First-principles data

r2SCAN with a full core hole gives an O atom (neighbours Ga at 1.83 Å (which has 4 O), Ga at 1.85 Å (4 O), Ga at 2.05 Å (6 O)) in non-crystalline In–Ga–Zn oxide with [In]:[Ga]:[Zn] = 1:3:6 (defect-free quenched configuration #3, spectral broadening 1 eV, measured ZnO peak used as the energy calibration standard) (remark: not checked against measurements; a learned potential made the glass) an O K-edge XAS peak cross-section (1st of 3 peaks) of 1.15 Mb, an O K-edge XAS intensity at the top of peak 2 of 3 (as a cross section) of 0.96 Mb and an O K-edge NEXAFS cross section at the 3rd of 3 maxima of 0.32 Mb. LAK with a full core hole on r2SCAN geometries gives an O atom (neighbours Zn at 1.84 Å (which has 3 O), Zn at 1.90 Å (4 O), In at 2.07 Å (6 O)) in amorphous InGaZnO4 of low density (4.75 g/cm³) (defect-free, quenched sample 3, 1 eV broadening, energy scale calibrated to ZnO's measured peak) (remark: not checked against measurements; a learned potential made the glass) an O K-edge XAS peak cross-section (1st of 3 peaks) of 1.15 Mb, an O K-edge XAS intensity at the top of peak 2 of 3 (as a cross section) of 0.66 Mb and an O K-edge NEXAFS cross section at the 3rd of 3 maxima of 0.58 Mb. LAK with a full core hole on r2SCAN geometries predicts that an O atom (neighbours In at 2.11 Å (which has 5 O), In at 2.11 Å (5 O), In at 2.15 Å (5 O), In at 2.30 Å (5 O)) in In2O3 with an amorphous structure (defect-free quenched configuration #3, spectral broadening 1 eV, measured ZnO peak used as the energy calibration standard) (remark: not checked against measurements; a learned potential made the glass) has an O K-edge XAS peak cross-section (1st of 3 peaks) of 1.31 Mb, an O K-edge XAS intensity at the top of peak 2 of 3 (as a cross section) of 0.46 Mb and an O K-edge NEXAFS cross section at the 3rd of 3 maxima of 0.42 Mb. r2SCAN with a full core hole predicts that an O atom (neighbours Zn at 1.91 Å (which has 4 O), In at 2.15 Å (5 O), In at 2.35 Å (6 O), In at 2.43 Å (6 O); 2.79 Å from the defect) at an O vacancy (charge +2; the missing O was bonded to 2 In and 2 Zn; nearest metals Zn at 1.9 Å, In at 2.2 Å, In at 2.3 Å, Zn at 2.6 Å and Ga at 3.2 Å) in non-crystalline In–Ga–Zn oxide with [In]:[Ga]:[Zn] = 5:1:6 (1 eV line broadening, absolute energy scale set by the measured peak of ZnO) (remark: not checked against measurements; a learned potential made the glass) has an O K-edge XAS peak cross-section (1st of 4 peaks) of 1.08 Mb, an O K-edge XAS intensity at the top of peak 2 of 4 (as a cross section) of 0.71 Mb, an O K-edge NEXAFS cross section at the 3rd of 4 maxima of 0.41 Mb and an O K-edge NEXAFS peak height (absolute cross section, 4th of 4 peaks) of 0.37 Mb. r2SCAN with a full core hole gives an O atom (neighbours Ga at 1.88 Å (which has 4 O), Ga at 1.94 Å (4 O), In at 2.16 Å (5 O), Zn at 2.29 Å (4 O); 2.33 Å from the defect) at an O vacancy (charge +2; the missing O was bonded to 2 Ga and 1 Zn; nearest metals Zn at 2.2 Å, Ga at 2.3 Å, Ga at 2.3 Å, Ga at 3.0 Å and Ga at 3.2 Å) in non-crystalline In–Ga–Zn oxide with [In]:[Ga]:[Zn] = 1:2:1 (1 eV line broadening, absolute energy scale set by the measured peak of ZnO) (remark: not checked against measurements; a learned potential made the glass) an O K-edge XAS peak cross-section (1st of 2 peaks) of 1.44 Mb and an O K-edge XAS intensity at the top of peak 2 of 2 (as a cross section) of 1.04 Mb. LAK with a full core hole on r2SCAN geometries gives an O atom (neighbours Zn at 1.96 Å (which has 4 O), Zn at 2.05 Å (4 O), In at 2.07 Å (5 O), Zn at 2.36 Å (5 O), Zn at 2.44 Å (5 O)) in amorphous oxide of In and Zn in the atomic ratio 1:3 (defect-free quenched configuration #2, spectral broadening 1 eV, measured ZnO peak used as the energy calibration standard) (remark: not checked against measurements; a learned potential made the glass) an O K-edge XAS peak cross-section (1st of 3 peaks) of 0.88 Mb, an O K-edge XAS intensity at the top of peak 2 of 3 (as a cross section) of 0.39 Mb and an O K-edge NEXAFS cross section at the 3rd of 3 maxima of 0.39 Mb. r2SCAN with a full core hole gives an O atom (neighbours In at 2.11 Å (which has 6 O), In at 2.21 Å (6 O), In at 2.37 Å (6 O), In at 2.38 Å (5 O)) in non-crystalline In–Ga–Zn oxide with [In]:[Ga]:[Zn] = 5:1:3 (defect-free quenched configuration #2, spectral broadening 1 eV, measured ZnO peak used as the energy calibration standard) (remark: not checked against measurements; a learned potential made the glass) an O K-edge XAS peak cross-section (1st of 2 peaks) of 1.21 Mb and an O K-edge XAS intensity at the top of peak 2 of 2 (as a cross section) of 0.85 Mb. LAK with a full core hole on r2SCAN geometries predicts that an O atom (neighbours Ga at 1.87 Å (which has 4 O), Zn at 1.96 Å (4 O), Zn at 2.04 Å (4 O), In at 2.17 Å (5 O)) in non-crystalline In–Ga–Zn oxide with [In]:[Ga]:[Zn] = 3:1:2 (defect-free quenched configuration #1, spectral broadening 1 eV, measured ZnO peak used as the energy calibration standard) (remark: not checked against measurements; a learned potential made the glass) has an O K-edge XAS peak cross-section (1st of 2 peaks) of 0.95 Mb and an O K-edge XAS intensity at the top of peak 2 of 2 (as a cross section) of 0.98 Mb.